{"formula": "BPSG (Si28B6P4O75 model, Si:B:P = 14:3:2)", "case": "one H2 molecule, at one cell's lowest site, centred 2.98 Å from the nearest atom of the undisturbed glass, closest contact H to O 2.73 Å", "xc": "r2SCAN on r2SCAN+rVV10 geometries", "remark": "not checked against measurements; the glass is a bond-switching model", "gas insertion energy E_ins (w.r.t. the free gas, negative for binding) [eV]": -0.03}
{"formula": "antiparallel bilayer of GaS midway between AbbA BaaB and AbbA CbbC stacking", "case": "sites lettered from the bottom, anions in capitals", "xc": "HSE06-D3(BJ) on r2SCAN+rVV10 geometries", "remark": "not checked against measurements; sensitive to the layer spacing, which this method didn't relax", "energy relative to AbbA BaaB stacking [meV per unit cell]": 18.15}